First-principles data

When MgMoO4 (C2/m) is measured, the formation enthalpy is -1401.2 kJ/mol (298 K). HSE06 gives wolframite-type MgMoO₄ (remark: doubtful: it includes the strain energy of another functional's geometry) a ΔEf of -2.3 eV per atom.